rev-vdW-DF2 run on α-cristobalite SiO2(101) with 4.9 single silanols per nm², band of the torsion of OH bonded to Zr (one mode per cell) at the reacting site after the step Zr-O-H* + HfCl4 → Zr-O-HfCl3* + HCl (earlier: ZrCl4 binds at O-H and loses Cl as HCl, then H2O replaces the grafted group's Cl with OH, releasing HCl (three times)), 1.6 nm² cell (remark: not checked against measurements; the product may have lower forms; less sure, as it couples to atoms that were held) finished: absolute IR intensity A per cell (E-field perpendicular to the surface) = 4.8 km/mol
r2SCAN+rVV10 run on Ge(100)-(2×1) with the dangling bond of each dimer atom saturated by H, band of the torsion of CH3 bonded to N (4 modes per cell) at the reacting site after the step Ge-H* + Hf(NEtMe)4 → Ge-Hf(NEtMe)3* + HNEtMe, simulation cell of 1.3 nm² (remark: not checked against measurements; the product may have lower forms) finished: absolute IR intensity A per cell (E-field perpendicular to the surface) = 4.8 km/mol
r2SCAN+rVV10 run on amorphous InGaZnO4 with 6.9 OH per nm², band of the Si-N stretch of NH bonded to C and Si (mixed with the rock of SiH2 bonded to N and O; one mode per cell) at the reacting site before the step O-SiH2(NHtBu)* + H2O → O-SiH2(OH)* + tBuNH2 (earlier: SiH2(NHtBu)2 binds at O-H and loses NHtBu as tBuNH2), 1.2 nm² cell (remark: not checked against measurements; one small patch, and a learned potential made the glass) finished: absolute IR intensity A per cell (E-field perpendicular to the surface) = 3.8 km/mol
r2SCAN+rVV10 run on AlN(10-10) with NH2 and H coadsorbed one per site on all first-layer Al and N atoms respectively, band of the bend of NH bonded to three Al (the highest in wavenumber of 3 such; one mode per cell) at the reacting site after the step N-H* + N-Hf(NH2)3* → (N)2Hf(NH2)2* + NH3 (earlier: HfCl4 binds at N-H and loses Cl as HCl, then NH3 replaces the grafted group's Cl with NH2, releasing HCl (three times)), simulation cell of 0.9 nm² (remark: not checked against measurements; the product may have lower forms) finished: absolute IR intensity A per cell (E-field perpendicular to the surface) = 0.0 km/mol
PBEsol run on otherwise H-covered Si(111), band of the rock of SiH3 bonded to Si (2 modes per cell) at the reacting site after the step Si2H6(g) → Si2H5* + H* (at two neighbouring top atoms (bare Si and bare Si)), 1.2 nm² cell (remark: not checked against measurements; the product may have lower forms) finished: absolute IR intensity A per cell (E-field perpendicular to the surface) = 12 km/mol
PBEsol run on β-Si3N4(0001) with 6.0 NH2 and 6.0 NH per nm², band of the rock of CH3 bonded to N (the 3rd highest in wavenumber of 3 such; 2 modes per cell) at the reacting site after the step N-Hf(NH2)(NMe2)2* + NH3 → N-Hf(NH2)2(NMe2)* + HNMe2 (earlier: Hf(NMe2)4 binds at N-H and loses NMe2 as HNMe2, then NH3 replaces the grafted group's NMe2 with NH2, releasing HNMe2), 1.5 nm² cell (remark: not checked against measurements; another conformer than in r2SCAN+rVV10; the product may have lower forms; rough, from few k-points) finished: in-plane IR intensity per cell (x + y) = 2.2 km/mol
PBEsol run on hydroxyl-terminated α-Al2O3(0001) (15.3 μ-OH/nm²), band of the scissor of CH2 bonded to C and Zn (one mode per cell) at the reacting site after the step O-SiMe3* + ZnEt2 → O-ZnEt* + SiMe3Et (earlier: SiMe3(NMe2) binds at O-H and loses NMe2 as HNMe2), simulation cell of 1.4 nm² (remark: not checked against measurements; another conformer than in r2SCAN+rVV10; the product may have lower forms) finished: absolute IR intensity A per cell (E-field perpendicular to the surface) = 2.4 km/mol
rev-vdW-DF2 run on pristine Mo(110), band of the antisymmetric Ru-C stretch of CH2 bonded to C and Ru (2 modes per cell) at the reacting site after the step Ru(dmbd)(CO)3 → Ru(dmbd)(CO)2* + CO* (dmbd = 2,3-dimethylbutadiene), simulation cell of 1.1 nm² (remark: not checked against measurements; the product may have lower forms) finished: absolute IR intensity A per cell (E-field perpendicular to the surface) = 0.5 km/mol
rev-vdW-DF2 run on pristine W(110), band of the W-O stretch of O bonded to Mo and W (mixed with the Mo-O stretch of O bonded to Mo and W; one mode per cell) at the reacting site after the step MoOCl4 → MoOCl3* + Cl*, simulation cell of 1.1 nm² (remark: not checked against measurements; the product may have lower forms) finished: absolute IR intensity A per cell (E-field perpendicular to the surface) = 6.4 km/mol
PBEsol run on pristine Al(111), band of the Al-Cl stretch of Cl bonded to Al (one mode per cell) at the reacting site after the step MoCl4* → MoCl3* + Cl* (earlier: MoCl5 dissociates at its bond to Cl), simulation cell of 1.1 nm² (remark: not checked against measurements; the product may have lower forms) finished: absolute IR intensity A per cell (E-field perpendicular to the surface) = 31 km/mol
PBEsol run on hydroxylated hexagonal La2O3(0001), with 10.0 OH per nm², band of the bend of OH bonded to three La (the highest in wavenumber of 3 such; one mode per cell) at the reacting site after the step O-HfCl3* + H2O → O-HfCl2(OH)* + HCl (earlier: HfCl4 binds at O-H and loses Cl as HCl), 1.2 nm² cell (remark: not checked against measurements; one of several forms of this termination; the product may have lower forms) finished: absolute IR intensity A per cell (E-field perpendicular to the surface) = 0.3 km/mol
rev-vdW-DF2 run on a-HfO2 surface at a coverage of 6.7 OH/nm², band of the torsion of OH bonded to Hf (mixed with the antisymmetric Hf-O stretch of OH bonded to two Hf; the lower in wavenumber of 2 such; one mode per cell), simulation cell of 1.2 nm² (remark: not checked against measurements; one small patch, and a learned potential made the glass; less sure, as it couples to atoms that were held) finished: absolute IR intensity A per cell (E-field perpendicular to the surface) = 38 km/mol
r2SCAN+rVV10 run on pristine Ru(0001), band of the C-O stretch of O bonded to C and Ru (2 modes per cell) at the reacting site after the step W(CO)5* → W(CO)4* + CO* (earlier: W(CO)6 dissociates at its bond to CO), simulation cell of 1.0 nm² (remark: not checked against measurements; the product may have lower forms) finished: absolute IR intensity A per cell (E-field perpendicular to the surface) = 6.9 km/mol
PBEsol run on hydroxylated monoclinic ZrO2(-111), with 4.5 bridging OH per nm², band of the Zr-O stretch of O bonded to Hf and Zr (mixed with the antisymmetric Zr-O stretch of O bonded to Hf and three Zr; the lower in wavenumber of 2 such; one mode per cell) at the reacting site after the step O-H* + O-HfCl3* → (O)2HfCl2* + HCl (earlier: HfCl4 binds at O-H and loses Cl as HCl), 1.3 nm² cell (remark: not checked against measurements; the product may have lower forms; less sure, as it couples to atoms that were held; rough, from few k-points) finished: in-plane IR intensity per cell (x + y) = 480 km/mol
PBEsol run on clean Si0.25Ge0.75(001)-2×1, band of the antisymmetric P-H stretch of PH2 bonded to Si (one mode per cell) at the reacting site after the step PH3(g) → PH2* + H* (at the two atoms of one dimer (bare Si and bare Si)), 2.5 nm² cell (remark: not checked against measurements; the product may have lower forms; rough, from few k-points) finished: in-plane IR intensity per cell (x + y) = 2.0 km/mol
r2SCAN+rVV10 run on Cl-terminated Si0.5Ge0.5(100)-(2×1) (one Cl per dimer atom), band of the Si-Cl stretch of Cl bonded to Si (4 modes per cell), simulation cell of 1.2 nm² (remark: not checked against measurements; one random arrangement of the alloy) finished: absolute IR intensity A per cell (E-field perpendicular to the surface) = 60 km/mol